Ni substituting for W at the coincidence interface of tetragonal WSi2(110) with Ti-terminated TiN(111), one solute atom per 0.71 nm², matched at 4:9 surface cells, rotated by 0.2°, TiN strained by 1.2% and 0.4%
functional: r2SCAN
remark: not checked against measurements; an idealized interface, with no sites tried inside the TiN; the conductor would break within itself first
surface segregation energy of a substitutional solute from bulk WSi₂ onto the WSi₂ fracture surface (< 0 when bound): -3.06 eV